DFT results

PBE+D3 run on zinc-blende gallium(III) phosphide, under uniaxial strain of +2% in the [110] direction, other dimensions fixed finished: mean electron mass = 0.19 electron masses [experiment: GaP (F-43m): electron mass 0.25 m_e (n-type, cyclotron mass, B along [100], pulsed-field cyclotron resonance)]
WC run on Ca4PBiO (I4mm), lattice parameters set to Ca4AsBiO values finished: theoretical smallest direct gap = 1.221 eV
GGA-PBE run on CdZn5O6 (P3m1), +0.5% biaxial strain in the (0001) plane finished: theoretical smallest direct gap = 0.230 eV
DFT-LDA run on Ga3AlAs4 (Cm), -1.5% equibiaxial strain in (010) finished: longest distance from Ga to its first shell of neighbours = 2.430 Å, strain normal to the (010) plane = 1.022 %
SevenNet-0 (machine-learned potential) run on olivine dimagnesium silicate, uniaxial strain ε = +0.8% along [100] finished: energy relative to the unstrained cell = 0.302 meV/atom, uniaxial stress, positive in tension = 1.133 GPa
rSCAN run on Nb3Al5 (Pmmm) finished: density of states within about 0.2 eV of the Fermi level = 0.464 states/eV per atom
GGA-PBEsol run on GaAl2 (I4/mmm), at a pressure of 2.5 GPa (remark: without LO-TO splitting) finished: top optical phonon = 294 cm⁻¹
GGA-PBEsol run on Bi2Te3 (bismuth(III) telluride), two-dimensional crystal finished: electron affinity = 4.46 eV
MACE-MPA-0 (machine-learned potential) run on Na2Pt (P63/mmc) finished: volume = 21.5 Å³ per atom
GGA-PBEsol run on Ge5Si7 (P1), lattice parameters set to Sn5Si7 values finished: theoretical band gap = 0.00 eV
PET-OMat-S (machine-learned potential) run on CoPtCu (P3m1) finished: bulk modulus = 186 GPa
GGA-PBEsol run on rock-salt caesium fluoride finished: hole mass (harmonic mean over directions) = 1.805 m_e